First-principles data

CsRb$_2$TlAt$_4$ (space group Pmm2, no. 25) / HSE06 / calculated E$_g$^dir 3.20 eV
CoF$_2$ (space group Pbcn, no. 60) / HSE06 / calculated E$_g$^dir 5.06 eV
Sr2CaSi2O7 (space group P-421m) / r2SCAN / shear elastic modulus 22 GPa / E-modulus 61 GPa
ZnGa(CN$_2$)N (space group P-42$_1$m, no. 113) / r²SCAN+rVV10 / theoretical density 4.33 g/cm³ / formation energy ΔE$_{cp}$ relative to the most competing phases 24 meV/atom / cohesive energy per atom 4.79 eV/atom
La$_2$FeRhTe$_6$ (space group P-3m1, no. 164) / r²SCAN+rVV10 / V/N 30.1 A^3/atom
GeSb2Po2Se2 (space group R-3m) / r²SCAN+D4 / theoretical density 7.19 g/cm³ / formation energy ΔE$_{cp}$ relative to the most competing phases 33 meV/atom / density of states at the Fermi level 0.00 per eV per atom
BiMnRhSe$_4$ (space group P2$_1$/m, no. 11) / r²SCAN+rVV10 / calculated E$_g$^dir 0.64 eV
VOF (space group Pna2$_1$, no. 33) / r²SCAN+U / ΔH$_f$ -2.80 eV/atom
TiGeO$_3$ (space group R-3, no. 148) / HSE06 / calculated E$_g$^dir 2.46 eV / bandgap calculated with spin–orbit coupling (SOC) 1.99 eV
Nb$_3$Mn$_3$Si$_2$B (space group P-62m, no. 189), double counting: fixed, bands: pbesol, kelvin: 600 / PBEsol+DMFT at 600 K with a fixed double counting, paramagnetic / band gap of the paramagnetic state from DMFT 0.0 eV / mass enhancement m*/m from DFT+DMFT 1.90 / Sommerfeld coefficient γ per formula unit from DMFT 26.4 mJ/(mol K²) / largest long-time local moment (z component, paramagnetic DMFT) 0.80 μB / highest DMFT-calculated instantaneous local moment along the quantization axis 2.20 μB
Sr$_5$VSb$_4$ (space group P1, no. 1) / r2SCAN / calculated E$_g$^dir 0.22 eV
TiAl (space group Pmma) / r2SCAN / V/N 16.2 A^3/atom